TPSS gives Ge5Si3 (space group R3m) (+3% biaxial strain in the (0001) plane) (remark: doubtful: the gap is so narrow that the bands may be crossed or inverted) a calculated Eg (direct) of 0.141 eV.

HSE06@PBE gives a 2D slab of WMoS4 (biaxial in-plane strain ε = +1.5%) a calculated Eg (direct) of 2.232 eV.

PET-OMat-S (machine-learned potential) gives Mg4MoN4 (space group P-43m) a longitudinal wave speed cL in a polycrystal of 8.080 km/s, an aggregate shear-wave velocity VS of 4.676 km/s and a θD^el of 660.0 K.

PBE gives H4MnO2BrCl (space group Cm) (+1.5% uniaxial strain along [010], other dimensions held) a largest single-site spin moment (m_max) of 4.129 Bohr magnetons.